DFT results

At the ωB97M-V//ωB97X-D3(BJ) level, gaseous Se(NH2)(NEtMe) (name: amido(ethylmethylamido)selenium) (remark: not checked against measurements) shows an IE_v of 8.47 eV.
According to detailed balance with unit sticking on optB88-vdW//rev-vdW-DF2, MoO2(acac)2 adsorbed on Mo(110) (acac: acetylacetonate) (remark: the same calculation in rev-vdW-DF2 missed its lab check on binding energies; some starts fell apart, so it may be short-lived) has a log10 of the rate constant for desorption in s⁻¹ at 200 °C of -42.2, a log10 of the rate constant for desorption in s⁻¹ at 300 °C of -31.1 and a log10 of the rate constant for desorption in s⁻¹ at 400 °C of -23.3.
According to PBE0-D3(BJ) on r2SCAN+rVV10 geometries, the reaction Hf-O + NH3 → Hf-NH2 + H-O of one molecule with one Hf-O bond in HfO2 (amorphous) (one scissile bond of 3.55 Å picked for a low-energy TS, attacked Hf centre bearing 6 O, departing O bearing 3 Hf at 85°, 95° and 126° to the scissile bond) (remark: a learned potential made the glass) has a computed supercell bandgap at the Γ point prior to insertion of the molecule of 6.45 eV and a computed Eg(Γ) of the cell in the reactant complex of 6.45 eV.
At the DD-PBE0 level, N_O in amorphous In-Ga-Zn-O (In:Ga:Zn = 2:3:1) (O site originally coordinated by two Ga (1.88, 2.02 Å), Zn (2.12 Å) and In (2.22 Å), EF at the CBM, referenced to ½N2 and ½O2) (remark: a learned potential made the glass; not checked against measurements, and a related check on crystals missed; a single hole may be bound too weakly; one site in one model) shows a formation energy of the defect in the 0 charge state of 4.83 eV.
At the ωB97M-V//ωB97X-D3(BJ) level, the dissociation of COBr2⁻ into CBr2⁻ and O in the gas phase (remark: not checked against measurements) shows a D(0 K) of 7.30 eV.
According to r2SCAN-D4//ωB97X-D3(BJ), the gas-phase dissociative electron attachment e⁻ + SnH2(OMe)2 → SnH2(OMe) + OCH3⁻ (remark: not checked against measurements) has a thermodynamic energy threshold E_thr at 0 K of 1.68 eV.
At the PBE0-D3(BJ)//ωB97X-D3(BJ) level, the loss of Cl⁻ from AgCl(NH3) on gas-phase electron attachment to leave neutral Ag(NH3) (remark: not checked against measurements) shows a thermodynamic energy threshold E_thr at 0 K of 0.60 eV.
At the HISS level, Cl_O in amorphous In-Ga-Zn-O (In:Ga:Zn = 2:1:1) (EF = EC, μ = ½E(Cl2) and ½E(O2), site with original d(O–Ga) = 1.84 Å, d(O–Zn) = 1.86 Å, d(O–In) = 2.14 Å) (remark: a learned potential made the glass; not checked against measurements; one site in one model; includes a lasting rearrangement of the glass) shows a formation energy of the defect in the +1 charge state of 1.34 eV.
According to optB88-vdW//rev-vdW-DF2, H abstraction from HCOOH* by Me-amd* yielding HCOO* and HMe-amd* on the (10-15) surface of ruthenium (HMe-amd: N,N'-dimethylacetamidine, Me-amd: N,N'-dimethylacetamidinate) (remark: the same calculation in rev-vdW-DF2 missed its lab check) has a transition-state energy relative to the separately adsorbed reactants of 0.59 eV.
According to HSE06 on r2SCAN+rVV10 geometries, orthorhombic antipolar ZrO2 (space group No. 61, Pbca) containing titanium on 6.25% of its cation sites (epitaxially strained to the (001) plane of the polar phase at -3% biaxial strain, in its own lowest-energy orientation, single Zr30Ti2O64 SQS) (remark: not checked against measurements) has an energy above the polar Pca2_1 film of -68.3 meV per formula unit.
At the CCSD(T)//PBE0-D3(BJ) level, the gas-phase reaction Bi(tBu)3 → Bi(tBu)2 + tBu (remark: not checked against measurements) shows a bond strength as the dissociation enthalpy at T = 298 K of 177.9 kJ mol⁻¹.
At the PBEsol level, diffusion of the interstitial H along the Σ3 (112)[1-10] symmetric tilt grain boundary in CsCl-type NiAl (remark: not checked against measurements) shows a defect segregation energy, E_seg, from the NiAl bulk to the boundary (negative for attraction) of -0.33 eV.
At the CCSD(T)//ωB97M-V level, the gas-phase reaction B(nPr)3 → BH(nPr)2 + propene (remark: the same calculation in ωB97M-V missed its lab check) shows an enthalpy of activation, ΔH‡, at T = 298 K for one step of 120.8 kJ mol⁻¹.
According to rev-vdW-DF2, the band of the bend of SiH bonded to two Cl and Si (the higher in wavenumber of 2 such; one mode per cell) at the reacting site after the step SiH2Cl2(g) → SiHCl2* + H* (at two bonded surface atoms (bare Si and bare Si)) on (110)-oriented silicon with hydrogen surface termination outside the reaction site (simulation cell of 1.3 nm²) (remark: not checked against measurements; the product may have lower forms) has an IR intensity per cell with the field normal to the surface of 0.0 km/mol.
At the HSE06 level, selenium-substituted ZnO in the wurtzite structure at an anion-site concentration of 2.08% (fully relaxed Zn48O47Se supercell, single-domain) (remark: not checked against measurements) shows a stress-form piezoelectric constant (e33) of 1.15 C/m2, a stress-form piezoelectric constant (e31) of -0.55 C/m2, a stress-form piezoelectric constant (e15) of -0.43 C/m2 and an e31,f of -1.09 C/m2.
According to r2SCAN, a Zn atom (bonded to 6 O at 2.02 to 2.33 Å) in amorphous phase of In-Ga-Zn-O with 1:3:2 cation stoichiometry (pristine structure from quench run 2) (remark: such values missed their lab check; a learned potential made the glass) has an electric quadrupole interaction constant C_Q(⁶⁷Zn) of 11.1 MHz and a η (EFG) of 0.42.
At the r2SCAN level, an O atom (bonded to 3 Ga at 1.86 to 1.89 Å) in a-Ga2O3 (pristine structure from quench run 3) (remark: such values missed their lab check; a learned potential made the glass) shows a ¹⁷O C_Q of 5.40 MHz and a η (EFG) of 0.53.
At the RPBE//rev-vdW-DF2 level, the elementary step SiClCH3* → SiCH3* + Cl* on the Si-terminated (011) surface of PtSi (axes b < a < c) shows an intrinsic activation energy of the surface step, from the adsorbed reactant of 0.36 eV.
At the r2SCAN ΔSCF on r2SCAN+rVV10 geometries level, an O atom (in CO; bonded to C; accepting an H bond from N) of reacted CO (turned into CH2NO (with NH2 from the slab, on Si)) on Si3N4(0001) (β phase, NH2: 6.0 nm⁻², NH: 6.0 nm⁻²) (coverage 0.67 × 10¹⁴ cm⁻²) (remark: not checked against measurements; other products may be lower) shows an initial-state contribution to the O 1s core-level shift relative to O bonded to C in gas-phase CO of -4.54 eV.
According to LAK on r2SCAN geometries, the metal with the most spin at an O vacancy (charge +1) in amorphous phase of In-Ga-Zn-O with 2:1:2 cation stoichiometry (remark: not checked against measurements; a learned potential made the glass; the isotropic part lacks core polarization; such forms are almost never the stable ones; some sites may ionize in a larger cell; some sites aren't minima in HSE06) has an isotropic ⁶⁹Ga hyperfine coupling (mean over 12 sites where that is Ga) of 1502 MHz, an isotropic ⁶⁹Ga hyperfine coupling (lowest of 12 sites where that is Ga) of 611 MHz, an isotropic ⁶⁹Ga hyperfine coupling (highest of 12 sites where that is Ga) of 2907 MHz and a scatter (1σ) of the isotropic ⁶⁹Ga hyperfine coupling (over 12 sites where that is Ga) of 794 MHz.
At the DD-RSH-CAM level, Ge on Al's site in Al7BN8 [Cm] (an ordered alloy, on the 4b site with 4 N neighbours at a mean 1.88 Å) shows a closest germanium–nitrogen distance, charge state +1 of 1.82 Å, an off-center displacement of Ge (charge state +1) of 0.01 Å, a closest germanium–nitrogen distance, charge state -1 of 1.92 Å, an off-center displacement of Ge (charge state -1) of 0.23 Å, a closest germanium–nitrogen distance, charge state -2 of 1.95 Å and an off-center displacement of Ge (charge state -2) of 0.27 Å.
At the r2SCAN+rVV10 level, Te-doped polar orthorhombic HfO2 (Pca2₁) with Te on 12.5% of cation sites (no applied stress, random alloy modelled by one Hf28Te4O64 SQS, single-domain, axis convention: 1 the longest axis, 3 parallel to P on the fluorite-referenced branch) (remark: not checked against measurements; functionals disagree widely) shows a piezoelectric coefficient d33 of -0.6 pm/V and a thin-film piezoelectric coefficient d33,f along c, substrate-clamped of -2.12 pm/V.
According to r2SCAN, an H atom (neighbours Ga at 1.62 Å (which has 3 O), In at 1.92 Å (4 O); nearest O at 2.53 and 2.53 Å) at an O vacancy holding one H (charge -1; as H on metal; the missing O was bonded to 1 In, 1 Ga and 2 Zn; nearest metals Zn at 1.7 Å, Zn at 1.8 Å, Ga at 1.8 Å, In at 2.6 Å and Zn at 3.3 Å) in amorphous InGaZnO4 (cooled at 270 K/ps) (remark: such values missed their lab check, which had only other elements; a learned potential made the glass; it may ionize in a larger cell; metals trap two of the electrons, and in HSE06 such forms are almost never as stable as charge +1) has a ²H quadrupole coupling C_Q (eQV_zz/h) of 0.091 MHz and a η (EFG) of 0.10.
At the HSE06 on r2SCAN geometries level, an O atom (bonded to 2 Ga and 1 Zn; to 3 Ga without the defect; 3.90 Å from the defect) at an O vacancy holding one H (charge -1; as H on metal; the missing O was bonded to 3 Ga; nearest metals Ga at 1.4 Å, Zn at 2.0 Å, Ga at 2.3 Å, Zn at 3.0 Å and Ga at 3.2 Å) in amorphous phase of In-Ga-Zn-O with 1:2:1 cation stoichiometry (remark: such values missed their lab check; a learned potential made the glass; metals trap two of the electrons, and in HSE06 such forms are almost never as stable as charge +1) shows a ¹⁷O C_Q of 4.58 MHz.
At the optB88-vdW//rev-vdW-DF2 level, N/HfSi(210) (atomic adlayer, Si-terminated substrate, b < c < a) (A = 1.07 nm²) (remark: not checked against measurements; the surface itself rearranges; lies above a mixture of thinner and denser layers in rev-vdW-DF2; may be far too high, as forms that rebuild the surface were set aside) shows a mean reaction energy per adsorbate for forming the adlayer from N2(g), at 15.0 nm⁻² of -1.20 eV.
At the unimolecular rate theory on ωB97M-V//PBE0-D3(BJ) level, gaseous CH3C(CH2)CH3 (N2 bath gas at 100 Pa, reactant at 10 Pa) (remark: this method missed its lab check on main-group rates; faster routes may be missing) shows a log10 of the upper-bound overall first-order rate of one-step unimolecular decomposition in s⁻¹ at 100 °C of -34.2, a log10 of the upper-bound overall first-order rate of one-step unimolecular decomposition in s⁻¹ at 200 °C of -23.3, a log10 of the upper-bound overall first-order rate of one-step unimolecular decomposition in s⁻¹ at 300 °C of -16.1, a log10 of the upper-bound overall first-order rate of one-step unimolecular decomposition in s⁻¹ at 400 °C of -11.1 and a conservative (lower-bound) decomposition temperature, total one-step unimolecular rate of 0.01 s⁻¹ of 705 °C.
According to PBE0-D3(BJ)//ωB97X-D3(BJ), the gas-phase dissociation MeCHO → CH2CHO + H (parent molecule: acetaldehyde) (remark: not checked against measurements) has a bond cleavage energy at 0 K of 3.89 eV.
At the r2SCAN + spin-orbit coupling level, MgOs3B4 [#63] (r2SCAN cell and atomic positions, with b > c > a) shows a ballistic-limit conductance per cross-sectional area, current crossing the (111) plane of 0.439 ×10¹⁵ S/m².
At the transition-state theory on RPBE with PBEsol's prefactor level, Rh/Rh(111), single adatom at an A-type step with alternating Rh and Cu edge atoms (remark: the same calculation in r2SCAN+rVV10 missed its lab check on barriers; the added element's arrangement is assumed; only a scale, as the barrier is under 3 kT) shows a hop frequency per pathway on the terrace at 400 °C of 1.4e+11 s⁻¹.
At the HSE06 on r2SCAN geometries level, an In atom (bonded to 6 O at 2.13 to 2.61 Å) in amorphous phase of In-Ga-Zn-O with 3:1:1 cation stoichiometry (pristine structure from quench run 4) (remark: such values missed their lab check, which had only other elements; a learned potential made the glass) shows a ¹¹⁵In quadrupolar coupling constant C_Q of 242 MHz.
According to PBEsol, gamma''-NbNi3 (DFT-r2SCAN optimised crystal structure) has a ballistic-limit conductance per cross-sectional area, current crossing the (001) plane of 0.463 ×10¹⁵ S/m², a ballistic-limit conductance per cross-sectional area, current crossing the (100) plane of 0.578 ×10¹⁵ S/m², a ballistic-limit conductance per cross-sectional area, current crossing the (110) plane of 0.637 ×10¹⁵ S/m², a ballistic-limit conductance per cross-sectional area, current crossing the (101) plane of 0.559 ×10¹⁵ S/m² and a ballistic-limit conductance per cross-sectional area, current crossing the (111) plane of 0.617 ×10¹⁵ S/m².
According to RPBE, Mo impurity at the Σ5 (310)[001] symmetric tilt grain boundary in face-centered cubic Ir (0.94 nm² per solute atom) (remark: the same calculation in r2SCAN missed its lab check) has a min E_seg vs. substitutional solute in bulk Ir (E_seg < 0: segregation favored) of -0.26 eV.